Formula & Space group & Case & Functional & Remark & Substitution energy E_sub [eV] \\
\hline
Pt3NiSi4 & Pm & Ge substituting for Si (next to 2 Ni and 4 Pt), 1 in 16 & PBE & doubtful: it includes the strain energy of another functional's geometry & 0.6 \\
Sn2GeSSe5 & - & Sb-for-Sn substitution (next to 2 S and 4 Se) in a sheet, 1 in 6 & PBEsol & - & 0.7 \\
3C-SiC & F-43m & N-for-C substitution, 1 in 27 & PET-OMat-S (machine-learned potential) & - & -1.4 \\
Cd6S5Se & P3m1 & In substituting for Cd (site 3 of 6), 1 in 18 & SevenNet-l3i5 (machine-learned potential) & - & 0.0 \\
Ta3NbS8 & - & Se substituting for S (next to 1 Nb and 2 Ta) in a sheet, 1 in 24 & PBE & doubtful: it includes the strain energy of another functional's geometry & 0.3 \\
wurtzite MgO & - & Al-for-Mg substitution, 1 in 18 & PBEsol & - & 0.6 \\
Al3GaPSb2As & Pm & Te-for-Sb substitution (next to 4 Al), 1 in 8 & PET-OMat-S (machine-learned potential) & - & -0.2 \\
NbBiO4 & P2/c & Mo-for-Nb substitution, 1 in 4 & PBE & - & 3.0 \\
TiNb2TaC4 & P2/m & Sc substituting for Ta, 1 in 4 & PET-OMat-S (machine-learned potential) & - & -0.3 \\
Sb2Te3 & R-3m & Sn-for-Sb substitution, under -1% of biaxial strain in the (0001) plane, 1 in 14 & PBE+D3(BJ) & doubtful & -0.4 \\
Ga6AsSb5 & Pmm2 & In substituting for Ga (site 1 of 4), 1 in 12 & PET-OMat-S (machine-learned potential) & - & 0.2 \\
As2S3 & C2/m & Si-for-As substitution (6-fold site), 1 in 12 & r²SCAN+D3(BJ) & doubtful & -0.8 \\
In4PN3 & P-43m & Te substituting for P, 1 in 4 & SCAN & doubtful: it includes the strain energy of another functional's geometry & 0.9 \\
chalcopyrite ZnGeAs2 & - & Cd-for-Zn substitution, 1 in 8 & r2SCAN & - & 0.5 \\
AlInSb2 & P3m1 & Se-for-Sb substitution (site 3 of 6), 1 in 18 & r2SCAN & doubtful: it includes the strain energy of another functional's geometry & -0.1 \\
WGeSi & Cmcm & As-for-Si substitution, 1 in 12 & PBE & - & 0.9 \\
orthorhombic GaLiSe2 & - & Sb-for-Se substitution (site 1 of 2), 1 in 16 & PBEsol+D3(BJ) & doubtful: it includes the strain energy of another functional's geometry & 2.5 \\
Zn2CdO3 & P2_1 & Ni-for-Zn substitution (site 2 of 2), 1 in 8 & PBEsol & doubtful: it relaxed to a cell whose proportions differ from the given one's by over 8% & 2.4 \\
Li2NbBiO6 & R3 & Ti substituting for Bi, 1 in 4 & LDA & doubtful & -5.8 \\
GeSi9 & Cm & P substituting for Si (site 6 of 9), 1 in 27 & PBE & - & 0.3 \\
Hf5C2N3 & C2/m & S substituting for N (site 2 of 2), 1 in 9 & PBEsol & doubtful: it includes the strain energy of another functional's geometry & 2.1 \\
kesterite-type SnNiCu2Se4 & - & Ga-for-Sn substitution, 1 in 4 & PBEsol & - & -0.5 \\
Al5GaSb6 & P3m1 & Sn-for-Al substitution (site 1 of 5), 1 in 15 & PBEsol+D3 & doubtful: it includes the strain energy of another functional's geometry & 0.9 \\
LaRh3B & Pm-3m & P substituting for B, 1 in 8 & r2SCAN & - & -0.8 \\
2H-SnS2 & P-3m1 & Al substituting for Sn, under -1.2% of biaxial strain in the (0001) plane, 1 in 9 & PBE+D3(BJ) & - & -0.5 \\
Si4GeC3 & P-43m & As-for-Ge substitution, 1 in 4 & r²SCAN+rVV10 & doubtful: it includes the strain energy of another functional's geometry & -1.6 \\
PtSn3Se8 & P2/m & Nb-for-Sn substitution (site 3 of 3), 1 in 6 & PBE+D3(BJ) & - & -0.8 \\
CoNiSi4 & R-3m & Zn substituting for Si (10-fold site), 1 in 16 & PBEsol & - & 1.1 \\
GeSi3 & P3m1 & Al-for-Si substitution (next to 1 Ge and 3 Si), 1 in 27 & RPBE & doubtful & 0.4 \\
ZrHfAl4C5 & Cm & Hg-for-Al substitution (site 1 of 4), 1 in 12 & PET-OMat-S (machine-learned potential) & - & 5.3 \\
BC8 Ge & - & As substitutional, 1 in 32 & PBEsol & - & 0.3 \\
PbLi2GeSe4 & I-4 & Sb-for-Pb substitution, 1 in 4 & PBEsol & - & 1.4 \\